Simulation summary

| formula | space group | case | method | remark | result |
|---|---|---|---|---|---|
| Al4TeSeO2 | Fmm2 | - | SCAN | doubtful: it includes the strain energy of another functional's geometry | formation energy -1.01 eV/atom |
| ordered W0.5Mo0.5Se2 | - | 2D form | LDA (VWN) | - | theoretical minimum direct energy gap 1.462 eV |
| Na2TeCl3Br3 | R3m | - | GGA-PBEsol | - | D_calc 3.079 g cm⁻³; mean nearest-neighbour distance 2.684 Å; cell length a 7.292 Å; c-axis lattice parameter 18.26 Å; mean Na-site bond distance (CN = 12) 3.649 Å |
| GaRu3 | Fm-3m | - | PET-OMat-S (machine-learned potential) | - | cell volume per atom 14.2 Å³ per atom |
| HfSiC2 | P3m1 | - | revTPSS | - | theoretical bandgap energy 0.62 eV |
| ordered Sn0.75Ge0.25O | P21 | - | rev-vdW-DF2 | - | cell volume per atom 18.2 Å³ per atom |
| Zn4CdYSm2 | R-3m | -1% uniaxial strain parallel to [0001] | DFT-LDA | - | net spin moment 1.50 μ_B/atom |
| Bi2SeTe2 | - | 2D form | DFT-LDA | - | IP 5.55 eV |
| trigonal Se | P3221 | +1.6% uniaxial strain along [11-20] | PBE+D3(BJ) | - | E_strain 0.413 meV atom⁻¹; axial stress under uniaxial loading (tensile positive) 0.352 GPa |
| MoSe2 | - | 2D form, strained -1% along both in-plane axes | r²SCAN | - | mean nearest-neighbour distance 2.525 Å; out-of-plane distance between the outermost atoms 3.333 Å; shortest center-to-vertex distance in the Se coordination polyhedron 2.525 Å; first-shell Se bond distance (max.) 2.525 Å |
| Pb3GeSn2 | Imm2 | (010) in-plane biaxial strain of +1.5% | r²SCAN | - | density of states within about 0.2 eV of the Fermi energy 0.175 states/eV per atom; E_strain 3.189 meV atom⁻¹; mean biaxial stress (tension positive) 1.046 GPa |
| ordered SnS1.5Se0.5 | - | 2D form | GGA-PBEsol | - | hole effective mass mh* harmonically averaged over directions 0.442 m₀ |